[hybrid DFT (HSE06)] copper indium disulfide in R3m, P at the S position (P(S)) (next to 1 Cu and 3 In), site fraction 1/14: calculated widest gap near the Fermi level = 0.443 eV, calculated gap between filled and empty levels = 0.000 eV; vs measured: undoped CuInS2 (phase not stated): band gap = 1.55 eV (single crystal, 4.2 K, free exciton A energy plus exciton binding energy, photoluminescence)
[vdW-DF-cx] ordered AgCuCdSn₀.₅Ge₀.₅Se₄ in C2 (remark: doubtful: it includes the strain energy of another functional's geometry): energy of formation = -0.22 eV/atom
[DFT (PBEsol)] intermetallic Hf₂AgCu in P4mm, neutral B interstitial (Bᵢ), 32-atom supercell: density of states within about 0.4 eV of the Fermi level = 0.479 states/eV per atom
[DFT (r2SCAN)] CdZn₅S₅Se in P2: hole mass (harmonic mean over directions) = 0.380 m_e, shear modulus (Hill average) = 30.45 GPa, Young's modulus (Hill average) = 80.16 GPa, energy of mixing from Zn6S5Se and Cd6S5Se in the C222 structure = 9.851 meV/atom, Poisson's ratio (Hill average) = 0.316, longitudinal speed of sound in a polycrystal = 5.029 km/s
[DFT (PBEsol)] intermetallic Co₂Pt₂NiRh₂ in Pm: mean distance from Ni to its 12 nearest neighbours = 2.597 Å, mean distance from Rh to its 12 nearest neighbours = 2.653 Å
[r2SCAN+rVV10] Ruddlesden-Popper Cu₂K₃F₇, neutral F vacancy (V(F)) (site 3 of 3), 24-atom supercell: density of states within about 0.4 eV of the Fermi level = 0.158 states/eV per atom, spin polarisation near the Fermi level = -98.92 %, net spin moment of the cell = 3 μB, largest spin moment on one atom = 0.659 μB
[DFT (LDA)] TlGaF₆ (thallium gallium fluoride) in R-3, Hg at the Tl position (Hg(Tl)), site fraction 1/4: net spin moment of the cell = 1 μB, largest spin moment on one atom = 0.288 μB
[hybrid DFT (HSE06)] intermetallic ScHfZr₂ in Pnma: density of states within about 0.4 eV of the Fermi level = 0.650 states/eV per atom
[DFT (r2SCAN)] intermetallic Ba₂CuGa₇ in P4mm (remark: doubtful): density of states within about 0.4 eV of the Fermi level = 0.331 states/eV per atom
[r2SCAN+rVV10] intermetallic SrAg₂Zn in R3m, (11-20) facet, slab thickness = 4.5 Å: density of states within about 0.2 eV of the Fermi level = 0.320 states/eV per atom
[DFT (PBEsol)] intermetallic Zr₄NbZn₅ in P4/mmm: density of states within about 0.4 eV of the Fermi level = 0.644 states/eV per atom
[DFT (LDA)] IrRh2Pt in R-3m, (11-20) surface, 12.2 Å film: work function = 4.89 eV